unsupported (011) nanosheet comprising 4 cationic layers of orthorhombic Pca21-ZrO2, 1×2 slab, polar c axis, 1 extra O²⁻ on the as-cut positive face and as many missing from the as-cut negative face per 76 Å² cell by r2SCAN on r2SCAN+rVV10 geometries (remark: not checked against measurements; the film left that phase as it relaxed, and what it became depends on the search; rough, as the bare film leaves this phase) -> E(film with charges on its faces) − E(bare film), per charge pair 2.282 eV
unsupported (011) nanosheet comprising 8 cationic layers of orthorhombic Pca21-HfO2, polar axis [001], adsorbed species: NH2⁻ (positive face) and H⁺ (negative face), 1 each per 37 Å² by r2SCAN+rVV10 (remark: not checked against measurements; rough, as the bare film leaves this phase) -> reaction energy ΔE per +/− charge pair deposited on the surfaces of the adsorbate-free slab, with NH3 as reactant (negative if downhill) -0.864 eV
unsupported (011) nanosheet comprising 8 cationic layers of orthorhombic Pca21-Hf0.5Zr0.5O2, alternating hafnium and zirconium planes, polar c axis, oxygen replaced with fluorine in a 1:2 ratio, 1 O replaced for every 37 Å² of each face, faces designated by the polarization as cut by r2SCAN on r2SCAN+rVV10 geometries (remark: not checked against measurements; the film left that phase as it relaxed, and what it became depends on the search; rough, as the bare film leaves this phase) -> ΔE_rxn per O exchanged for 2 F (clean-slab reference, HF consumed, H2O formed, negative if favored) -2.225 eV